First-principles data

substitutional W (for Ni) at the NiAl(110)‖BLG coincidence interface, minimum-energy site, area per solute 1.04 nm², surface cells matched 9:20, θ = 30°, ε$_{graphene}$ = 0.8% and -1.2% / r²SCAN+rVV10 (remark: an idealized interface, with no sites tried inside the graphene) / distance between the tungsten solute and its closest aluminum neighbor: 2.58 Å / distance between the tungsten solute and its closest nickel neighbor: 2.86 Å / distance between the tungsten solute and its closest carbon neighbor: 3.52 Å / net atomic charge of the W solute (Bader): -2.25 e / Voronoi cell volume of the W solute: 17.1 Å^3